Calculated properties

r2SCAN gives monoclinic AgF6K2Rb3 (No. 12) a formation energy per atom of -2.58 eV/atom.
r2SCAN gives Sc6Ni5Ga (Cmmm) a formation energy per atom of -0.49 eV/atom.